At the GGA-PBE level, a neutral Sc vacancy defect in trigonal C3 Hf2 Sc1 (space group P-3m1) (24-atom cell) shows an average DOS within approximately ±0.4 eV of the Fermi level of 0.410 states/eV per atom. At the optB86b-vdW level, a (100) slab of tetragonal Ge1 Si1 W1 (space group I4mm) (9.8 Å film) shows a computed E_gap of 0.00 eV. According to PBE+D4, a two-dimensional structure of monoclinic Bi1 Sb3 Se2 Te4 (space group Cm) (2 layers) (remark: doubtful) has an E_vac − E_CBM of 4.42 eV. At the rVV10 level, orthorhombic Al1 B2 N3 (space group Amm2) shows a mean nearest-neighbour (NN) distance of aluminum for a coordination number of 3 of 1.797 Å. At the MACE-MPA-0 (machine-learned potential) level, a (11-20) slab of rhombohedral C1 Hf1 N1 Ti1 (space group R-3m) (6.3 Å film) shows a surface energy of 2.83 J/m². At the MACE-MPA-0 (machine-learned potential) level, triclinic Ag2 Co3 Cu2 Rh1 (space group P1) shows a G_VRH of 46.55 GPa, a modulus of elasticity (Hill average) of 125.7 GPa, a largest normal-mode wavenumber at the simulation cell's Brillouin-zone center of 237.3 cm⁻¹, a ΔH_mix relative to Co2AgCu (Cm) and Rh2AgCu (Cm) of -17.22 meV atom⁻¹, an isotropic Poisson ratio (VRH) of 0.350 and a longitudinal sound velocity vl (polycrystalline) of 4.593 km/s. At the SevenNet-0 (machine-learned potential) level, orthorhombic Se4 Sn1 Ti1 (space group Imma) shows a V/N of 25.6 Å^3/atom. According to GGA-PBEsol, tetragonal Ni2 P2 Y1 (space group I4/mmm) has a V/N of 13.6 Å^3/atom.